First-principles data

Pr2Ni2Sn (space group Immm), (001) surface | r2SCAN (remark: on (001), next to Ni, Pr and Sn) | r2SCAN dissociative adsorption energy of N2 (adjacent fragments) -1.15 eV
Co2AlGe (space group Fm-3m) | r2SCAN | site magnetic moment (max.) 0.80 μ_B | net magnetization 0.34 T | absolute value of the spin polarization at E_F 43 % | ferromagnetic stabilization energy relative to the lowest competing magnetic order 54 meV per magnetic atom
orthorhombic PtHfTe4 (013) (space group Pmn2_1, No. 31) | r2SCAN+D4 (remark: perhaps lowered by a distortion) | surface formation energy 0.32 J m-2
ZnAlAsS (space group Pmm2) | r2SCAN | magnetic moment per atom 0.00 μ_B/atom
triclinic Sr16Y7Bi8NbO48 (space group P1, No. 1) | r2SCANh | ρ 6.42 g/cm³ | formation energy ΔE_cp relative to the most competing phases 27 meV per atom
Th3Cu11 (space group Immm) | r2SCAN+rVV10 | elongation of the Wulff shape 1.05 | flatness of the Wulff construction 1.006 | Wulff area fraction of the main facet family 38 % | surface energy weighted by Wulff facet area fractions 1.66 J m-2 | formation energy of a 5-nanometer particle 0.081 eV/atom | sphericity of the Wulff shape 0.96
hexagonal NdNiAl (10-10) (space group P-62m, No. 189), nonmagnetic calculation | r2SCAN | surface formation energy 1.35 J m-2
WC-type HfS (space group P-6m2) | r2SCAN | E_form -1.71 eV/atom
HoCuPb (space group P63/mmc) | r2SCAN (remark: 4f levels left out) | calculated electronic band gap 0.00 eV
tetragonal ScNi2Ge3 (space group I4/mmm, No. 139) | r2SCAN | volume per atom 16.8 Å^3/atom
NaCl-type MgSe | r2SCAN | ρ 4.18 g/cm³ | formation energy ΔE_cp relative to the most competing phases 11 meV per atom | E_coh 3.58 eV/atom [observed: density = 4.2 g/cm³ (rock salt); MgSe (phase not stated): cohesive energy = 662 kJ/mol, or 3.43 eV per atom (heats of formation)]
triclinic Mg4Mn5Te3O18 (001) (space group P-1, No. 2) | r2SCAN+U | surface formation energy 1.01 J m-2